BaYb2F8 (C2/m): theory against experiment

Density
- experiment: 6.99 g/cm³ (single crystal)
- calculated, GGA-PBE: 6.76 g/cm³